Calculated properties

Calculations on the cleavage of the Ga–N bond by aqueous HF₂⁻ in the Ga(OH)₂(H₂O)-NHGa(OH)₂(H₂O) cluster model of GaN (3 further explicit waters, etchant at 1 mol/L, a path on which the metal first binds the new group) with LC-ωPBE-D3(BJ)/SMD//B3LYP-D4 (remark: this method missed its lab check; includes the metal's uptake of water; the metal may hold too few waters; forms with a further bridge, which can be much lower, were left out) yield a Gibbs energy of the first intermediate relative to the separated reactants (with the bond whole and a new group other than water on the metal, 25 °C) of -19.7 kJ/mol, a Gibbs energy of the second transition state relative to the separated reactants (Ga-F forms and 2 H transfers, 25 °C) of -5.5 kJ/mol and a Gibbs energy of the third transition state relative to the separated reactants (Ga-N breaks, 25 °C) of 27.9 kJ/mol. With ωB97M-V/SMD//B3LYP-D4, we obtain for the cleavage of the Si–O bond by aqueous HF₂⁻ in the SiF₃-OSiH₃ cluster model of SiO₂ (1 further explicit water, etchant at 1 mol/L, associative path) (remark: this method missed its lab check; with so few waters the separated reactants lie too high, so the etchant seems too reactive) a Gibbs energy of the first intermediate relative to the separated reactants (adduct, 25 °C) of -23.9 kJ/mol, a Gibbs energy of the second transition state relative to the separated reactants (Si-O forms, 25 °C) of -4.0 kJ/mol, a Gibbs energy of the second intermediate relative to the separated reactants (adduct, 25 °C) of -15.1 kJ/mol, a Gibbs energy of the third transition state relative to the separated reactants (Si-O breaks and 2 H transfers, 25 °C) of 3.9 kJ/mol and a Gibbs energy of the product complex relative to the separated reactants (25 °C) of -38.1 kJ/mol. With ωB97M-V/SMD//B3LYP-D4, we obtain for the aqueous reaction Al(OH)₂(H₂O)-OSi(OH)₃ + NH₃ (Al–O cleavage, Al silicate cluster model) (3 further explicit waters, etchant at 1 mol/L, a path on which the metal first binds the new group) (remark: this method missed its lab check; includes the metal's uptake of water; the metal may hold too few waters; forms with a further bridge, which can be much lower, were left out) a Gibbs energy of the first intermediate relative to the separated reactants (with the bond whole and a new group other than water on the metal, 25 °C) of -19.5 kJ/mol. Calculations on the aqueous cleavage of the Ge-O bond of Ge(OH)-OGeOH (a cluster model of GeO) by HCl (3 further explicit waters, etchant at 1 mol/L, its parts already together, associative path) with r²SCAN-D4/SMD//B3LYP-D4 (remark: this method missed its lab check) yield a Gibbs energy of the first intermediate relative to the separated reactants (adduct, 25 °C) of -30.0 kJ/mol, a Gibbs energy of the second transition state relative to the separated reactants (H transfer, 25 °C) of -15.5 kJ/mol, a Gibbs energy of the second intermediate relative to the separated reactants (adduct, 25 °C) of -21.7 kJ/mol, a Gibbs energy of the third transition state relative to the separated reactants (H transfer, 25 °C) of -15.9 kJ/mol, a Gibbs energy of the third intermediate relative to the separated reactants (adduct, 25 °C) of -21.7 kJ/mol and a Gibbs energy of the fourth transition state relative to the separated reactants (Ge-Cl forms and Ge-O breaks, 25 °C) of -3.1 kJ/mol. Calculations on the aqueous oxidation of the In-As bond of In(OH)2(H2O)-AsH2 (a cluster model of InAs) by Cl2 (3 further explicit waters, etchant at 1 mol/L, multistep oxidation) with PBE0-D3(BJ)/SMD//B3LYP-D4 (remark: this method missed its lab check; includes the metal's uptake of water; the metal may hold too few waters) yield a Gibbs energy of the first intermediate relative to the separated reactants (with the bond whole and a new group other than water on the metal after the oxidant has split, 25 °C) of -246.4 kJ/mol and a Gibbs energy of the second intermediate relative to the separated reactants (with the bond whole and a new group other than water on the metal after the oxidant has split, 25 °C) of -242.1 kJ/mol. Calculations on the cleavage of the Si–O bond by aqueous F⁻ in the SiF₃-OSiH₃ cluster model of SiO₂ (4 further explicit waters, etchant at 1 mol/L, associative path) with PBE0-D3(BJ)/SMD//B3LYP-D4 (remark: this method missed its lab check) yield a Gibbs energy of the first intermediate relative to the separated reactants (adduct, 25 °C) of -26.7 kJ/mol, a Gibbs energy of the second transition state relative to the separated reactants (Si-O forms, 25 °C) of -4.7 kJ/mol, a Gibbs energy of the second intermediate relative to the separated reactants (adduct, 25 °C) of -21.7 kJ/mol, a Gibbs energy of the third intermediate relative to the separated reactants (adduct, 25 °C) of 7.4 kJ/mol, a Gibbs energy of the fourth intermediate relative to the separated reactants (adduct, 25 °C) of -3.6 kJ/mol and a Gibbs energy of the fifth transition state relative to the separated reactants (Si-O breaks, 25 °C) of 0.4 kJ/mol. Calculations on In–P bond oxidation in In(OH)₂(H₂O)-PH₂ (InP cluster model) by aqueous H₂O₂ (3 further explicit waters, etchant at 1 mol/L, multistep oxidation) with DLPNO-CCSD(T)/CBS//B3LYP-D4 plus ωB97M-V/SMD solvation (remark: this method missed its lab check; includes the metal's uptake of water; the metal may hold too few waters) yield a Gibbs energy of the first intermediate relative to the separated reactants (with the bond whole and no new group other than water on the metal after the oxidant has split, 25 °C) of -325.6 kJ/mol, a Gibbs energy of the second transition state relative to the separated reactants (In-O forms, 25 °C) of -307.6 kJ/mol, a Gibbs energy of the second intermediate relative to the separated reactants (with the bond whole and a new group other than water on the metal after the oxidant has split, 25 °C) of -326.2 kJ/mol and a Gibbs energy of the third transition state relative to the separated reactants (In-O forms and 2 H transfers, 25 °C) of -280.3 kJ/mol. Calculations on the aqueous Si(OH)F₂-OSiH₃ + H₃PO₄ reaction (Si–O cleavage, SiO₂ cluster model) (3 further explicit waters, etchant at 1 mol/L, associative path) with r²SCAN-D4/SMD//B3LYP-D4 (remark: this method missed its lab check) yield a Gibbs energy of the first intermediate relative to the separated reactants (adduct, 25 °C) of 14.6 kJ/mol and a Gibbs energy of the product complex relative to the separated reactants (25 °C) of 17.8 kJ/mol. With ωB97M-V/C-PCM//B3LYP-D4, we obtain for Ge–S bond oxidation in GeH₂(OH)-SGeH₃ (GeS₂ cluster model) by aqueous H₂O₂ (3 further explicit waters, etchant at 1 mol/L, multistep oxidation) (remark: this method missed its lab check) a Gibbs energy of the first intermediate relative to the separated reactants (with the bond whole after the oxidant has split, 25 °C) of -38.4 kJ/mol, a Gibbs energy of the second transition state relative to the separated reactants (2 H transfers, 25 °C) of -44.6 kJ/mol and a Gibbs energy of the fourth transition state relative to the separated reactants (Ge-S breaks and H transfer, 25 °C) of -89.9 kJ/mol. Calculations on Si–Si bond scission by NH₂O⁻ in water for the silicon model cluster Si(SiH₃)₂F–SiH₃ (3 further explicit waters, etchant at 1 mol/L, associative path) with r²SCAN-D4/SMD//B3LYP-D4 (remark: this method missed its lab check) yield a Gibbs energy of the first intermediate relative to the separated reactants (adduct, 25 °C) of -11.7 kJ/mol, a Gibbs energy of the second transition state relative to the separated reactants (Si-O forms, 25 °C) of 7.4 kJ/mol, a Gibbs energy of the second intermediate relative to the separated reactants (adduct, 25 °C) of -1.2 kJ/mol, a Gibbs energy of the third transition state relative to the separated reactants (Si-Si breaks, 25 °C) of 32.2 kJ/mol, a Gibbs energy of the third intermediate relative to the separated reactants (with the bond broken and a new group on the center, 25 °C) of -3.6 kJ/mol and a Gibbs energy of the fourth transition state relative to the separated reactants (H transfer, 25 °C) of -2.9 kJ/mol. With LC-ωPBE-D3(BJ)/SMD//B3LYP-D4, we obtain for the Si–N bond-breaking reaction between H₃PO₄ and SiF₃-NHSiH₃ (silicon nitride in the cluster approximation) under aqueous conditions (3 further explicit waters, etchant at 1 mol/L, associative path) (remark: this method missed its lab check) a Gibbs energy of the first intermediate relative to the separated reactants (adduct, 25 °C) of 7.7 kJ/mol. With ωB97M-V/SMD//B3LYP-D4, we obtain for Si–Si bond scission by OH⁻ in water for the silicon model cluster SiF₃–SiH₂F (3 further explicit waters, etchant at 1 mol/L, associative path) (remark: this method missed its lab check) a Gibbs energy of the first intermediate relative to the separated reactants (adduct, 25 °C) of -88.4 kJ/mol, a Gibbs energy of the second transition state relative to the separated reactants (Si-Si breaks, 25 °C) of -11.9 kJ/mol, a Gibbs energy of the second intermediate relative to the separated reactants (with the bond broken and a new group on the center, 25 °C) of -27.3 kJ/mol, a Gibbs energy of the third transition state relative to the separated reactants (2 H transfers, 25 °C) of -22.7 kJ/mol and a Gibbs energy of the product complex relative to the separated reactants (25 °C) of -206.4 kJ/mol. Calculations on the aqueous cleavage of the In-As bond of In(OH)2(H2O)-AsH2 (a cluster model of InAs) by HF2⁻ (3 further explicit waters, etchant at 1 mol/L, a path on which the metal first binds the new group) with r²SCAN-D4/SMD//B3LYP-D4 (remark: this method missed its lab check; includes the metal's uptake of water; the metal may hold too few waters) yield a Gibbs energy of the first intermediate relative to the separated reactants (with the bond whole and a new group other than water on the metal, 25 °C) of -39.9 kJ/mol and a Gibbs energy of the third transition state relative to the separated reactants (In-F forms, 25 °C) of 36.7 kJ/mol. Calculations on Si-O scission by HF with H₃PO₄ (aqueous, SiO₂ modeled as the cluster SiF₃-OSiH₃) (3 further explicit waters, etchant at 1 mol/L, its parts already together, associative path) with r²SCAN-D4/SMD//B3LYP-D4 (remark: this method missed its lab check) yield a Gibbs energy of the first intermediate relative to the separated reactants (adduct, 25 °C) of -8.8 kJ/mol. With LC-ωPBE-D3(BJ)/SMD//B3LYP-D4, we obtain for aqueous-phase HF₂⁻-induced Zn–O cleavage of Zn(OH)(H₂O)₂–OZn(OH)(H₂O)₂ (a cluster representing an oxide of In, Ga, Zn or Sn, such as IGZO or ITO) (3 further explicit waters, etchant at 1 mol/L, a path on which the metal first binds the new group) (remark: this method missed its lab check; includes the metal's uptake of water; the metal may hold too few waters; forms with a further bridge, which can be much lower, were left out) a Gibbs energy of the first intermediate relative to the separated reactants (with the bond whole and a new group other than water on the metal, 25 °C) of -29.4 kJ/mol, a Gibbs energy of the second transition state relative to the separated reactants (Zn-F forms, 25 °C) of 1.2 kJ/mol, a Gibbs energy of the second intermediate relative to the separated reactants (with the bond whole and a new group other than water on the metal, 25 °C) of -26.3 kJ/mol and a Gibbs energy of the third transition state relative to the separated reactants (Zn-O forms and Zn-O breaks, 25 °C) of 18.9 kJ/mol. With PBE0-D3(BJ)/SMD//B3LYP-D4, we obtain for the aqueous cleavage of the B-O bond of BF2-OSi(OH)3 (a cluster model of borosilicate glass) by water (helped by H3PO4) (3 further explicit waters, etchant at 1 mol/L, associative path) (remark: this method missed its lab check) a Gibbs energy of the first intermediate relative to the separated reactants (adduct, 25 °C) of -34.8 kJ/mol.